{"formula": "wurtzite LiBr", "xc": "r2SCAN, static, by perturbation theory", "powder d_eff in the static limit [pm/V]": 0.25, "maximum static nonlinear optical coefficient d over all directions for parallel polarisations [pm/V]": 0.61}
{"formula": "LiSb₃O₄Br₂", "sg": "P1", "xc": "r2SCAN, static, by perturbation theory", "powder d_eff in the static limit [pm/V]": 7.83, "maximum static nonlinear optical coefficient d over all directions for parallel polarisations [pm/V]": 14.62}
{"formula": "TlMoO₃(IO₃)", "sg": "Pna2₁", "xc": "r2SCAN, static, by perturbation theory", "powder d_eff in the static limit [pm/V]": 6.67, "maximum static nonlinear optical coefficient d over all directions for parallel polarisations [pm/V]": 10.67}
{"formula": "ZnAlPS", "sg": "R3m", "xc": "PBE, static, by perturbation theory", "powder d_eff in the static limit [pm/V]": 17.44, "max. static d_eff (all polarizations parallel) [pm/V]": 24.62}
{"formula": "Si₂B₃O₄N₃", "sg": "P1", "xc": "r2SCAN, static, by perturbation theory", "powder d_eff in the static limit [pm/V]": 2.97, "maximum static nonlinear optical coefficient d over all directions for parallel polarisations [pm/V]": 5.61}
{"formula": "Ba₂TiSi₂O₈", "sg": "P4bm", "xc": "r2SCAN, static, by perturbation theory", "powder d_eff in the static limit [pm/V]": 2.98, "maximum static nonlinear optical coefficient d over all directions for parallel polarisations [pm/V]": 3.43}
{"formula": "rhombohedral CsPbF₃", "xc": "r2SCAN, static, by perturbation theory", "powder d_eff in the static limit [pm/V]": 0.93, "maximum static nonlinear optical coefficient d over all directions for parallel polarisations [pm/V]": 1.69}
{"formula": "LiIn(TeO₃)₂", "sg": "P3", "xc": "r2SCAN, static, by perturbation theory", "powder d_eff in the static limit [pm/V]": 3.47, "maximum static nonlinear optical coefficient d over all directions for parallel polarisations [pm/V]": 4.43}